We ran transition-state theory on optB88-vdW//r2SCAN+rVV10 on the reaction O-[C3H9Si]* + AlH3(NMe3) → O-AlH2(NMe3)* + [C3H9Si]H (AlH3(NMe3) = trihydrido(trimethylamine)aluminium) at a full inhibitor layer of (dimethylamino)trimethylsilane (bound by SiMe3(NMe2) + H* → SiC3H9* + C2H7N; 2.8 per nm²), less one molecule per cell, on non-crystalline SiO₂ with 4.1 surface OH groups per square nanometer (1.45 nm² supercell, gas pressure 10 Pa) (remark: not checked against measurements; from a constrained structure, not a true saddle; one patch of a glass that a learned potential made; the slab has a lower form; with estimated vibrations) and found that its common logarithm of the net per-site reaction rate in s⁻¹ at 150 °C, competition from other reactions ignored is -5.2, its common logarithm of the net per-site reaction rate in s⁻¹ at 250 °C, competition from other reactions ignored is -4.4 and its common logarithm of the net per-site reaction rate in s⁻¹ at 350 °C, competition from other reactions ignored is -3.8.
When the reaction [C6H6N]* + SiH3(NSi2H6) → NSi2H6* + [C6H6N]SiH3 at a full inhibitor layer of aniline (bound by aniline → C6H6N* + ½ H2; 5.4 per nm²), less one molecule per cell, on clean Cu(111) surface (1.48 nm² supercell, gas pressure 10 Pa) is calculated with transition-state theory on rev-vdW-DF2//r2SCAN+rVV10 (remark: not checked against measurements; a higher saddle may lie on the way; from a constrained structure, not a true saddle; other bonds change too; the by-product is still bonded; the top may be a constrained point on the way into the layer; with estimated vibrations), the common logarithm of the net per-site reaction rate in s⁻¹ at 150 °C, competition from other reactions ignored is -25.0, the common logarithm of the net per-site reaction rate in s⁻¹ at 250 °C, competition from other reactions ignored is -20.2 and the common logarithm of the net per-site reaction rate in s⁻¹ at 350 °C, competition from other reactions ignored is -16.9.